First-principles data

[r²SCAN] Cl4Eu2H in R-3m, #166: ΔEf = -2.34 eV atom⁻¹
[r2SCAN+rVV10] Cl6Cu2Te in R-3, #148: ΔEf = -0.70 eV atom⁻¹